Q: What does HSE06-D3(BJ)//r2SCAN+rVV10 with a ωB97M-V cluster correction give for the etch step (*O)SiF3 + HCl(g) → *OH + SiClF3(g) (HCl breaking the last Si-O back bond; once the site has reacted with 2 HF) on amorphous SiO2 with 1.4 free OH per nm² (at the Si that starts bonded to F at 1.56, F at 1.57, F at 1.58 and O at 1.59 Å, whose 1.59 Å bond breaks, 1.45 nm² cell) (remark: not checked against measurements; one patch of a glass that a learned potential made; one site of one small amorphous model; the surface is metastable, as it has a lower form)?
A: The adsorption energy before reaction (negative if bound) is -0.38 eV, the reaction energy (from the separated reactants to the separated products) is 0.63 eV, the reaction energy (from the separated reactants to the adsorbed products, before desorption) is 0.10 eV and the desorption energy of the gaseous product is 0.53 eV.